Calculated properties

Calculations on an H atom (of a hydroxyl; nearest O at 0.968 and 2.69 Å; its O has Zn at 1.97 Å (which has 4 O), Ga at 2.21 Å (5 O), In at 2.25 Å (6 O)) at interstitial H (charge +1; as a hydroxyl; nearest metals Zn at 2.5 Å, Ga at 2.7 Å, In at 2.8 Å, Zn at 2.9 Å and Zn at 3.0 Å) in low-density amorphous structure of InGaZnO4 at 5.53 grams per cubic centimetre with r²SCAN (remark: such values missed their lab check, which had only other elements; a learned potential made the glass) yield a quadrupole coupling C_Q of ²H of 0.297 MHz and a field-gradient asymmetry η of 0.01.
With PBEsol on HSE06 geometries, we obtain for the silicon vacancy in sinoite (disilicon dinitride oxide) (q = -1, S = 1/2, approximately C1 symmetry) (remark: this charge is never the stable one) a net spin on all the N atoms of 0.85 electrons, a net spin on all the O atoms of 0.13 electrons and a net spin on all the Si atoms of 0.02 electrons.
With HSE, we obtain for BCaNi4 (space group P6/mmm) (geometry optimized at the r²SCAN level) a mean Fermi velocity of 5.18 ×10⁵ m/s.
With PBEsol on r2SCAN+rVV10 geometries, we obtain for an MFM capacitor at 0 V (ferroelectric: Pca21 Hf0.5Zr0.5O2 (111), both electrodes: Cu (111)) (idealized single-domain stack with sharp interfaces, ordered alloy film of 6 cation planes, its in-plane lattice imposed on cubic close-packed Cu, polarization taken as the change from cubic fluorite) (remark: the same calculation in HSE06 missed its lab check; the electrode is strained by up to 5.7%) an electron barrier (interface that the polarization points away from) of 1.44 eV, an electron barrier (interface that the polarization points toward) of 1.32 eV, a hole barrier (interface that the polarization points away from) of 2.58 eV and a hole barrier (interface that the polarization points toward) of 2.71 eV.
Calculations on CH3OH* -> CH2OH* + H* on δ-Ni2Si(100) with Ni termination, in the b < a < c setting with optB88-vdW//rev-vdW-DF2 (remark: not checked against measurements) yield a reaction energy (each species adsorbed separately) of 0.54 eV.
With rev-vdW-DF2, we obtain for *CH3CH(CH2)OH → *CH3C(CH2)OH + *H over Ni(111) (remark: not checked against measurements) a reaction energy (each species adsorbed separately) of -0.41 eV.
Calculations on a surface Zr atom (bonded to 6 O, and to O of the adsorbate; 0.8 Å below the adsorbate-free surface's top heavy atom; one of 2 alike) beside intact adsorbed HCOOH on bare (-111) surface of monoclinic ZrO2 (surface concentration Γ = 0.75 nm⁻²) with HSE06 ΔSCF on r2SCAN+rVV10 geometries (remark: its lab check passed, but had no case like this; at best metastable, as a reacted form is lower; less sure for a transition metal in a compound) yield a core-level Zr 3d5/2 binding-energy shift (relative to the substrate's own line) of -0.08 eV.
With r2SCAN+rVV10 on rescaled r2SCAN geometries, we obtain for O trapped at a vacancy in Pt (platinum) (space group Fm-3m) (O in 3-fold Pt coordination) (remark: not checked against measurements; run without spin, though r2SCAN would give the crystal moments) a binding energy of interstitial O to the vacancy (positive if they attract, without zero-point energy) of 1.07 eV and a binding energy of interstitial O to the vacancy (positive if they attract, with zero-point energy from r2SCAN) of 1.08 eV.
With r2SCAN with semicore states, we obtain for an O atom (bonded to 2 In and 1 Ga at 1.82 to 2.08 Å) in amorphous mixed oxide of indium, gallium and zinc in the atomic proportions 1:2:1 (defect-free quenched configuration #3) (remark: such values missed their lab check; a learned potential made the glass) a quadrupole coupling C_Q of ¹⁷O of 4.92 MHz.
With r2SCAN+rVV10, we obtain for a gain peak (mostly the antisymmetric C-H stretch of CH3 bonded to O) in the infrared difference spectrum (after less before, reacting groups only, field normal to the surface, 20 cm-1 line width) of the step O-H* + Hf(OMe)4 → O-Hf(OMe)3* + MeOH on hydroxyl-covered (0001) face of alpha-Al2O3 with 15.3 bridged OH groups/nm² (1.4 nm² per periodic cell) (remark: such values missed their lab check in r2SCAN+rVV10; the product may have lower forms) a harmonic wavenumber of 3003 cm-1.
Calculations on an O atom (bonded to 3 Ga; 3.84 Å from the defect) at interstitial H (charge -1; as a hydroxyl; nearest metals In at 2.6 Å, In at 2.8 Å, Ga at 2.9 Å, Ga at 3.0 Å and Ga at 3.4 Å) in amorphous In-Ga oxide (In:Ga = 1:2) with r²SCAN (remark: such values missed their lab check; a learned potential made the glass; metals trap two of the electrons, and in HSE06 such forms are almost never as stable as charge +1) yield a quadrupole coupling C_Q of ¹⁷O of 5.57 MHz and a field-gradient asymmetry η of 0.57.
Calculations on I loss from SiBr2I* to give SiBr2* and I* on the Si-terminated (10-11) facet of hexagonal-phase MoSi2 with r2SCAN+rVV10//rev-vdW-DF2 (remark: the same calculation in rev-vdW-DF2 missed its lab check; the surface itself rearranges) yield an activation barrier from the adsorbed reactant of 0.12 eV.
Calculations on the NiSi2/Al0.67Sc0.33N/NiSi2 stack in short circuit ((0001)-oriented wurtzite film, Si-terminated (111) electrodes) (8 cation planes thick, ordered alloy with zigzag chains of the rarer cation, fluorite-type NiSi2 strained to fit the film, abrupt single-domain model) with r2SCAN+rVV10 (remark: not checked against measurements) yield a lower principal strain of the electrode to fit the film (positive if tensile) of -2.9 % and a higher principal strain of the electrode to fit the film (positive if tensile) of -2.4 %.
With B2GP-PLYP-D3(BJ)//ωB97X-D3(BJ), we obtain for gaseous Mo(MeCp)(CO)(NO) (name: carbonyl(methylcyclopentadienyl)(nitrosyl)molybdenum) an electronic energy of the triplet relative to the singlet of 1.17 eV.
With HSE, we obtain for interstitial O in a stack of amorphous SiO2 between TaN(001) electrodes with 4.0 more O per nm² (2.0 Å from the electrode's outer plane at interface 1, 8.0×10¹³ per cm²) (remark: one site in one model) a number of Bader electrons that the electrode gains from the defect of -1.00 and a Bader charge of the O atom of -1.42 e.
With transition-state theory on optB88-vdW//r2SCAN+rVV10, we obtain for the reaction HfCp2Me2 → Hf(C5H5)2Me* + Me* (HfCp2Me2 = bis(cyclopentadienyl)dimethylhafnium) at a full inhibitor layer of trimethoxy(propyl)silane (bound by Si(nPr)(OMe)3 → SiC5H13O2* + CH2O* + ½ H2; 2.0 per nm²) on W(110) (clean surface) (lateral cell area 1.48 nm², under 10 Pa of gas) (remark: not checked against measurements; an unconfirmed saddle; the inhibitors move aside, over an unknown barrier; with estimated vibrations) a Arrhenius activation energy of the reaction from the adsorbed state (250 °C) of 1.61 eV, a log10 of the rate constant of the reaction from the adsorbed state in s⁻¹ (250 °C) of -5.5 and a log10 of the forward rate per site in s⁻¹, ignoring the reverse reaction (250 °C) of -10.4.
Calculations on the gas-phase dissociative electron attachment e⁻ + SH(OEt) → SH⁻ + OEt with r2SCAN-D4//ωB97X-D3(BJ) (remark: not checked against measurements; a structure keeps a stray imaginary mode) yield a thermochemical threshold energy at 0 K of 0.09 eV.
With r2SCAN+rVV10, we obtain for a surface Ru atom (bonded to 6 Al and 4 Ru, and to C and O of the adsorbate; 0.1 Å above the adsorbate-free surface's top heavy atom) beside intact adsorbed EtCOOH on bare RuAl (110) substrate (surface concentration Γ = 1.00 nm⁻²) a shortest bond length Ru-Al of 2.54 Å, a longest bond length Ru-Al of 2.72 Å, a shortest bond length Ru-Ru of 2.90 Å, a longest bond length Ru-Ru of 3.03 Å, a bond length Ru-C (to the adsorbate) of 2.07 Å and a bond length Ru-O (to the adsorbate) of 2.22 Å.
Calculations on the gas-phase ion-pair formation e⁻ + CF3CH2OH → CF3CHOH⁺ + H⁻ + e⁻ (parent molecule: 2,2,2-trifluoroethanol) with B2GP-PLYP-D3(BJ)//ωB97X-D3(BJ) (remark: not checked against measurements) yield a thermochemical threshold energy at 0 K of 11.70 eV.
Calculations on the gas-phase reaction Al(C2H5)2Cl → Al(C2H5) + CH3CH2Cl with PBE0-D3(BJ) (remark: not checked against measurements) yield a reaction enthalpy at 298 K of 324.8 kJ/mol and a reaction entropy at 298 K and 1 bar of 161 J/(mol K).
Calculations on bulk monoclinic (P21/c) Hf0.5Zr0.5O2 (ordered alloy, clamped to the polar phase's lattice in its (001) plane, twofold axis a along the polar phase's long axis) with LDA on r2SCAN+rVV10 geometries (remark: not checked against measurements) yield a calculated band gap of 3.76 eV.
Calculations on the transition state of the gas-phase addition Nb((CH3)3CN)(N(CH3)2)3 + H2O → Nb((CH3)3CNH)(N(CH3)2)3(OH) (reaction path with 2S+1 = 1) with ωB97X-D3(BJ) yield a H-O distance (breaking bond) of 1.24 Å, a H-O Mayer bond order (breaking bond) of 0.48, a Nb-O distance (forming bond) of 2.36 Å, a Nb-O Mayer bond order (forming bond) of 0.58, a H-N distance (forming bond) of 1.27 Å and a H-N Mayer bond order (forming bond) of 0.38.
With HSE, we obtain for N_O in a-In2O3 (at an O site with original In–O bond lengths of 2.12, 2.12, 2.18 and 2.25 Å) (remark: a learned potential made the glass; not checked against measurements, and a related check on crystals missed; the RPA puts such levels lower in energy; one site in one model) a transition level below conduction band (+1/-1) of 0.64 eV.
Calculations on the aqueous cleavage of the Si-B bond of SiH2(OH)-BH3⁻ (a cluster model of boron-doped silicon) by HF (direct mechanism with no adduct intermediate, 3 additional explicit waters, etchant concentration 1 mol/L) with PBE0-D3(BJ)/SMD//B3LYP-D4 (remark: this method missed its lab check; the change with temperature is unreliable) yield a log10 of the Eyring rate per bond in s⁻¹ (80 °C, 1 mol/L of etchant) of 0.7.